## amorphous InGaO_x (In/Ga = 2/1), In atom (bonded to 6 O at 2.17 to 2.45 Å), pristine, quenched model 7
HSE06 on r2SCAN geometries results
remark: such values missed their lab check, which had only other elements; a learned potential made the glass; the sign means little, as η is near 1
¹¹⁵In NQCC (C_Q): 209 MHz

## one Ca atom on substrate-free monolayer 1H-MoTe<sub>2</sub> with an isolated O_Te point defect in the top Te sublayer
rev-vdW-DF2 on r2SCAN+rVV10 geometries results
remark: not checked against measurements
E<sub>a</sub> for penetration of the sheet from above, from the landing site: 3.42 eV
penetration barrier from below, relative to the landing site: 1.92 eV

## bare Cu(111), O atom (bonded to C and Si, and to Cu of the surface; one of 2 alike) of intact adsorbed SiMe2(OMe)2, coverage 1.14 per nm²
PBEsol ΔSCF on r2SCAN+rVV10 geometries results
remark: its lab check passed, but had no case like this; the hole is probably overscreened in this small cell
O 1s BE (vs. E<sub>F</sub>, one-point calibration to experiment): 532.81 eV

## zirconium trialuminide (space group I4/mmm, #139), freestanding 0.42-nm-thick (110)-oriented thin film, D0_23 structure, 3-layer slab, both surfaces Al-terminated
r²SCAN results
remark: not checked against measurements; partly reconstructed from the ideal cut
energy per atom relative to the bulk crystal at 0 K (excess atoms referenced to Al metal): 0.695 eV per atom
0 K surface excess energy per nominal area with a metallic Al reservoir for off-stoichiometric atoms: 1.37 J/m^2

## an extra Mo atom in hydrogenated amorphous carbon (a-C:H) with 36% H, charge 0, mean over cells
r²SCAN results
remark: not checked against measurements; the glass is a bond-switching model; an electronic state is unsure; may be too low, as a lower state was found
effective migration barrier over 10 Å, measured from the lowest site: 3.87 eV

## amorphous InGaO_x (In/Ga = 1/1), In atom (bonded to 5 O; 3.86 Å from the defect) at interstitial H (charge -1; as H on metal; nearest metals Ga at 1.7 Å, In at 1.8 Å, Ga at 2.7 Å, In at 3.1 Å and Ga at 3.3 Å)
r²SCAN results
remark: such values missed their lab check, which had only other elements; a learned potential made the glass; usually not the lowest form at this charge; includes a lasting rearrangement of the glass
¹¹⁵In NQCC (C_Q): 325 MHz
asymmetry parameter η of the electric field gradient tensor: 0.07

## an O vacancy near the interface of Si4O5N2 on Si(001), 1.3 Å into the Si from interface 2, total charge 0, reaction: Si-Si + H2 → Si-H + H-Si
RPBE results
remark: one path at one site in one model; not checked against measurements
forward reaction barrier: 0.98 eV
barrier height for the reverse reaction: 1.28 eV
ΔE<sub>rxn</sub>: -0.30 eV

## HfO2 (space group Pca21), N on O's site, on the O site with 3 Hf neighbours at a mean 2.10 Å, net spin 0 μB at charge +1 and 1 μB at charge 0
HSE results
remark: a lower electronic state was found; such energies were too low in their lab check
photon energy of vertical emission on electron capture at charge +1, if radiative: 0.10 eV
vertical hole photoionization energy of the defect in charge state +1: 5.99 eV

## gas-phase conversion of Ga(C<sub>2</sub>H<sub>5</sub>)<sub>2</sub>I to Ga(C<sub>2</sub>H<sub>5</sub>)I<sub>2</sub> via protonolysis by HI with release of C<sub>2</sub>H<sub>6</sub>
PW6B95-D3(BJ)//ωB97X-D3(BJ) results
remark: the same calculation in ωB97M-V missed its lab check on activation energies
enthalpic barrier at 298 K from infinitely separated reactants along the singlet reaction path: 25.5 kJ mol⁻¹

## α-cristobalite SiO<sub>2</sub> (101) with silanol number α<sub>OH</sub> = 4.9 nm⁻² (single silanols), C atom (in C8H17N2Ni; bonded to 2 N and C) of the adsorbed product of the step O-H* + Ni(iPr-amd)2 → O-Ni(iPr-amd)* + HiPr-amd (iPr-amd = N,N'-diisopropylacetamidinato), adsorbed at an areal density of 0.61/nm²
HSE06 ΔSCF on r2SCAN+rVV10 geometries results
remark: not checked against measurements; the product may have lower forms; less sure, as electrons probably drifted into a level that the hole pulls down
C 1s core-level shift with respect to C bound to 4 H atoms in gaseous CH<sub>4</sub>: 1.84 eV

## pristine (100) face of TiN, ordered monolayer of the phosphonic acid C12H24F3O3P (R-PO(OH)2 → RPO3H* + ½ H2, R = 12,12,12-trifluorododecyl), 3.2 molecules/nm², 2 per cell
optB88-vdW on rev-vdW-DF2 geometries results
remark: not checked against measurements
per-molecule reaction energy ΔE<sub>r</sub> (from the uncoated surface and gaseous reactant, ΔE<sub>r</sub> < 0 favorable): -4.56 eV

## amorphous 3:1:2 indium-gallium-zinc oxide, O atom (bonded to 1 In, 1 Ga and 1 Zn; 3.88 Å from the defect) at interstitial H (charge -1; as H on metal; nearest metals In at 1.9 Å, In at 2.0 Å, Zn at 2.3 Å, Zn at 2.8 Å and In at 3.2 Å)
LAK on r2SCAN geometries results
remark: such values missed their lab check; a learned potential made the glass; usually not the lowest form at this charge
electric quadrupole coupling constant C_Q of the O-17 nucleus: 3.94 MHz

## interstitial Ni in amorphous Ta<sub>3</sub>N<sub>5</sub>, mean of per-cell minimum-energy sites
r2SCAN+rVV10 on r2SCAN geometries results
remark: not checked against measurements; a learned potential made the glass; charge or spin leaves the guest in some cells; an electronic state is unsure
charge-state transition level (+1/0) referenced to the VBM: 1.22 eV

## molybdenum (space group Im-3m, #229), suspended 0.42 nm diameter [110]-oriented nanowire, 4-atom repeat unit
PBEsol + non-self-consistent spin-orbit coupling on rescaled r2SCAN geometries results
Fermi-level DOS per atom: 0.978 states/(eV atom)

## clean Ge(100)-p(2×2) surface with asymmetric dimers, C atom (bonded to 3 H and Al; one of 2 alike) of intact adsorbed AlMe2Cl, adsorbed at an areal density of 0.78/nm²
HSE06 ΔSCF on r2SCAN+rVV10 geometries results
remark: not checked against measurements; at best metastable, as a reacted form is lower
shift in C 1s binding energy from that of C bonded to 3 H and Al in gas-phase dimethylaluminum chloride (DMAC): -1.89 eV

## amorphous InZnO_x (In/Zn = 1/5), Zn atom (bonded to 4 O; 3.90 Å from the defect) at an O vacancy (charge 0; the missing O was bonded to 4 Zn; nearest metals Zn at 1.7 Å, Zn at 1.8 Å, Zn at 1.9 Å, Zn at 2.1 Å and Zn at 3.2 Å)
r²SCAN results
remark: not checked against measurements; a learned potential made the glass; it may ionize in a larger cell; with the core hole its sign may differ
ΔE<sub>B</sub>(Zn 1s, initial state) with respect to the pristine-film Zn average: -0.02 eV
Zn 1s binding energy shift in the initial-state approximation, relative to the same atom without the defect: 0.01 eV

## Cp adsorbed on Si-terminated Mo5Si3(110)
rev-vdW-DF2 results
remark: this method missed its lab check
ΔE<sub>form</sub> (ref. CH<sub>4</sub>(g) and H<sub>2</sub>(g)): 5.19 eV

## CH<sub>3</sub>CHC on the (101) face of Al/Cu-terminated θ-CuAl<sub>2</sub>
RPBE//rev-vdW-DF2 results
remark: the same calculation in rev-vdW-DF2 missed its lab check
ΔE<sub>form</sub> (ref. CH<sub>4</sub>(g) and H<sub>2</sub>(g)): 4.03 eV

## AuAl2 (space group Fm-3m), Zn on Al's site
r²SCAN results
partial charge on zinc from Bader analysis: 0.39 e
atomic magnetic moment of zinc: 0 Bohr magnetons
Ω<sub>rel</sub>: 0.3 Å3
nearest Zn–Au separation: 2.64 Å
nearest Zn–Al separation: 2.98 Å

## pristine Rh(111) slab, band of the umbrella of CH3 bonded to three Rh (one mode per cell) at the reacting site after the step InMe3 → InMe2* + Me*, 1.0 nm² per periodic cell
rev-vdW-DF2 results
remark: not checked against measurements; the product may have lower forms
infrared band strength per cell for out-of-plane polarisation: 6.2 km/mol

## single ruthenium adatom on the (111) surface of platinum with quarter-monolayer chlorine coverage
GGA-PBEsol results
remark: a lower site may have been missed; it has partly or wholly broken a bond of the surface; functionals disagree on its spin; the clean slab's structure differs between functionals; the added element's arrangement is assumed
d<sub>TS</sub>(ad–Cl), shortest, lowest-barrier hop: 2.20 Å
h<sub>TS</sub> of the easiest hop (zero at the clean surface's outermost atom): 0.27 Å
net Bader charge at the saddle point of the lowest-energy hopping path: 0.86 e
absolute value of the Hirshfeld-projected spin moment on the adatom, easiest-hop TS: 0.15 Bohr magnetons

## CH<sub>2</sub>CCHC on C/Ir(111) at an C precoverage of 3.9 atoms/nm², slab cell with a surface area of 1.03 nm²
rev-vdW-DF2 results
remark: the search may have missed a lower arrangement of the layer
q<sub>ads</sub> (Bader): -0.47 e
change in surface work function after adsorption: -0.63 eV
top harmonic vibrational frequency of the adsorbed species: 3052 1/cm

## subsurface interstitial P under the Al-terminated Al3Ti(110) surface, 1.4 P atoms/nm², most stable site up to 2.15 Å deep
RPBE on rescaled rev-vdW-DF2 geometries results
remark: the same calculation in rev-vdW-DF2 missed its lab check on pure metals; a host atom moved far off its site; metastable, as a structure with a displaced host atom lies over 1 eV lower
E<sub>abs</sub>(P) vs. PH<sub>3</sub>(g) − 3/2 H<sub>2</sub>(g) (exothermic if < 0): 1.17 eV
E − E(P on surface): 1.86 eV

## H-terminated Si(110) (one H per surface Si atom), etch step (*Si)(*SiH)2SiH + H2O(g) + NH3(g) → (*Si)(*SiH)2Si(OH) + H2(g) + NH3(g) (H2O replacing H, with NH3 as the proton's relay), A<sub>cell</sub> = 1.25 nm²
transition-state theory on HSE06-D3(BJ)//r2SCAN+rVV10 with a CCSD(T) cluster correction results
remark: r2SCAN+rVV10 missed its lab check on barriers
base-10 logarithm of the first-order rate constant in s⁻¹ for reaction of the adsorbed reactant at 25 °C: -11.0
base-10 logarithm of the first-order rate constant in s⁻¹ for reaction of the adsorbed reactant at 250 °C: -2.1
base-10 logarithm of the first-order rate constant in s⁻¹ for reaction of the adsorbed reactant at 600 °C: 2.5